DFT results

formula; symmetry; case; theory; remark; result
alpha-lithium nitridovanadate; -; neutral vanadium antisite on the Li site (next to 4 Li, 4 N and 2 V), 48-atom cell; M08-SO; -; calculated occupied-unoccupied gap 4.929 eV
ZrSnS4; #1; substitutional Bi on the Sn site (site 1 of 2), 1 in 4; HSE06+D3(BJ); -; calculated occupied-unoccupied gap 0.000 eV
Cd5Zn2Se7; R3m; Bi substituting for Se (site 3 of 7), 1 in 21; LDA; -; calculated occupied-unoccupied gap 0.000 eV
Ag3PTe4; #31; substitutional Br on the Te site (site 3 of 3), 6.25% Br; HSE06; -; calculated occupied-unoccupied gap 0.000 eV
Cu2NiSnO4; P2/m; Co substituting for Cu (site 2 of 2), 25% Co; PBEsol; -; calculated occupied-unoccupied gap 0.000 eV
Hf4ZrS5Se5; #8; substitutional Bi on the Se site (site 5 of 5), 1 in 10; rVV10; -; calculated occupied-unoccupied gap 0.000 eV
YWB4; #55; substitutional Hf on the Y site, 1 in 8; PBEsol; -; calculated occupied-unoccupied gap 0.000 eV
LiAg2SbSe4; #82; substitutional Au on the Ag site (site 2 of 2), 1 in 8; HSE06; -; calculated occupied-unoccupied gap 1.010 eV
Sc6Cu2O; #14; neutral Sc vacancy (site 2 of 3), 36-atom cell; HSE06; -; calculated occupied-unoccupied gap 0.000 eV
PbBi3Fe3TiO12; #1; neutral Pb antisite on the Bi site (site 2 of 3), 40-atom cell; N12-SX; not the ground state; "calculated occupied-unoccupied gap 1.674 eV; net spin magnetization integrated over the cell 29 μ_B; maximum site-projected spin moment 4.048 μ_B"
Sr3Ta2O8; #166; neutral Sr vacancy (4-fold site), 52-atom cell; r²SCAN+rVV10; doubtful: the cell's symmetry or starting geometry may have kept it from a lower structure; calculated occupied-unoccupied gap 0.000 eV
In8P3As5; #160; neutral In vacancy (site 5 of 8), 48-atom cell; B3PW91; doubtful: a hybrid seldom loses a moment, so this one has probably kept a false state from its start; "calculated occupied-unoccupied gap 0.000 eV; net spin magnetization integrated over the cell 0.000 μ_B; maximum site-projected spin moment 0.284 μ_B"